Simulation summary

Q: What does r2SCAN give for tetragonal MgPSn (P4/nmm, tetragonal)?
A: The calculated density is 4.257 g/cm^3, the average nearest-neighbor distance is 2.542 Å, the cell length a is 3.916 Å, the c is 8.853 Å and the mean bond length between the Mg site and its 6 nearest neighbours is 2.901 Å.

Task: estimate the PBEsol result for trigonal GeMgN₂ (P3m1, trigonal) ((0001) in-plane biaxial strain of -0.75%).
Answer: bulk modulus B0 144 GPa

Task: estimate the PBEsol result for fluorite-type PtGa2 (Fm-3m) (on the lattice of AuGa2).
Answer: average nearest-neighbor distance 2.634 Å and mean bond length between the Pt site and its 8 nearest neighbours 2.634 Å

Task: estimate the PBEsol result for galena (PbS) (Fm-3m) (+1.5% biaxial strain in the (001) plane).
Answer: lowest optical-branch frequency at the BZ center (negative for an imaginary mode) 31.60 cm-1

Q: What does HSE06@PBE give for elpasolite AgCl₆Cs₂Sb (+3.6% biaxial strain parallel to (111), zero out-of-plane strain)?
A: The theoretical minimum direct energy gap is 3.270 eV.

Q: What does AM05 give for hcp Y (P6₃/mmc, hexagonal)?
A: The electronic DOS in a window of about ±0.2 eV centered on the Fermi energy is 1.952 states/eV per atom and the avg. Fermi velocity vF is 2.584 10⁵ m/s.

Task: estimate the LDA result for 3R-CaSi2 (R-3m) (-1.2% uniaxial strain along [1-100]).
Answer: electronic DOS in a window of about ±0.2 eV centered on the Fermi energy 0.244 states/eV per atom and avg. Fermi velocity vF 4.113 10⁵ m/s

Q: What does HSE06 give for tetragonal GeSi₄Sn (I-4m2, tetragonal) ((001) in-plane biaxial strain of +4.5%)?
A: The theoretical minimum direct energy gap is 0.260 eV.

Q: What does SCAN give for LaCl3 (Fm-3m)?
A: The cell volume per atom is 22.4 A^3/atom.

Task: estimate the AM05 result for trigonal AgScSe₂ (P-3m1, trigonal).
Answer: theoretical minimum direct energy gap 1.005 eV

Q: What does PBE give for orthorhombic Al₃Hf (Fmmm, orthorhombic)?
A: The electronic DOS in a window of about ±0.4 eV centered on the Fermi energy is 0.335 states/eV per atom.

Q: What does PBE+D3(BJ) give for rhombohedral Al₂NP (R3m, rhombohedral)?
A: The stiffness matrix element C44 is 51.16 GPa, the Poisson's ratio (Hill) is 0.285, the empirically predicted hardness HV is 8.711 GPa, the longitudinal acoustic velocity (polycrystalline average) is 8.338 km/s, the polycrystalline transverse sound velocity is 4.570 km/s and the θD from the mean sound velocity is 616.9 K.